Computed values

compound; functional; result
formation of H3Si–Al(GeH3)–GeH3 from Al(GeH3) and H3Si–GeH3 by insertion; CCSD(T) (Psi4, basis: cc-pV(T+d)Z); ΔE_r -123.35 kJ/mol
one nitrogen atom moving along the C-O-Si⁴⁺ linkage (one Si⁴⁺ replaced by C) in the amorphous SiO2 network (model A, across 12, 129° Si-O-Si angle); HSE06 hybrid DFT; formation energy with respect to the atom in crystalline silicon 0.67 eV
antimony impurity in a cavity of the amorphous Ti0.50Si0.50 overlayer at its contact with the silicon substrate (site 1, neighbouring 4 Ti and 5 Si, sample 23); r2SCAN (our DFT code, unrelaxed, k points: 2, spin orbit: False); "dopant segregation energy referenced to the bulk 0.18 eV; electron Schottky barrier shift Δφ_Bn -0.145 eV"
H hopping along P(for O)-Si⁴⁺-O in amorphous SiO2, model E (around 31: Si-O-Si 120° and 120°); HSE06 hybrid DFT; "formation energy with respect to the atom in crystalline silicon -2.96 eV; net energy change on hopping 2.19 eV; diffusion barrier 2.36 eV"
formation of H3C–SiHF–SiH3 from SiHF and H3C–SiH3 by insertion; CCSD(T) at the basis limit; "insertion TS energy relative to isolated reactants 78.86 kJ/mol; ΔE_r -192.36 kJ/mol; singlet–triplet splitting of the attacking species 167.30 kJ/mol"
oxygen on Cu(111) at +0.5% strain; the mean of r2SCAN and BEEF-vdW; "energy of adsorption of oxygen at 1/4 ML surface coverage -1.57 eV; differential O chemisorption energy (1/4 → 1/2 ML) -0.27 eV; differential O adsorption energy from 1/2 to 1 ML 1.15 eV; adsorbate-induced work function change at 1/4 ML 0.99 eV; perpendicular O vibrational frequency at 1/4 ML 461 1/cm; layer inversion energy for the two outermost layers under adsorbed oxygen 0.00 eV per atom"
F2(H3SiO)Si-SiF3 splitting off SiF2; MP2 (Psi4, basis: cc-pwCVTZ, core: correlated); energy of reaction 1.190 eV
hydrogen diffusion hop (q = +1) along Si⁰–Si¹⁺–O in SiO2/Si(001) interface model A (entry 16, d(Si–Si) = 2.34 Å, ∠Si–O–Si = 139°); HSE06 (VASP, on relaxed structures, arrangements: 3, test path: True); diffusion barrier 1.41 eV
in-film In-on-Si substitution with 4 Ti and 3 Si neighbours at the a-Ti0.50Si0.50-on-Si contact (site 10, wide sample 10); r2SCAN (our DFT code, unrelaxed, k points: 3, spin orbit: False); "dopant segregation energy referenced to the bulk -1.53 eV; electron Schottky barrier shift Δφ_Bn 0.012 eV"
Co Σ9(221) GB with F segregated to the spacious substitutional site; r2SCAN meta-GGA; "grain-boundary free volume 0.784 angstrom; RA product 1.082 fΩ m²"
selenium dopant replacing germanium at site 7 of plane 1, next to 3 Ti, 2 Ge and 1 Si atoms, in an amorphous Ti0.50(Si,Ge)0.50 contact to Si0.5Ge0.5 (wide sample 3); r2SCAN (our DFT code, on VASP's structure); "dopant segregation energy referenced to the bulk -2.06 eV; electron Schottky barrier shift Δφ_Bn -0.084 eV"
O2 on Ti(0001), with oxygen at 1/2 ML; the mean of r2SCAN and BEEF-vdW; "dissociation barrier of O2 0.00 eV; dissociative adsorption energy of O2 -10.49 eV; surface work function φ prior to O2 adsorption 4.68 eV"